C6 Cr1 Nb2 Ta1 V2 in C2, monoclinic | DFT (LDA) (remark: not the ground state; doubtful: it includes the strain energy of another functional's geometry) | ΔH_mix relative to VTaNbC3 (Imm2) and VCrNbC3 (Imm2): 8.012 meV/atom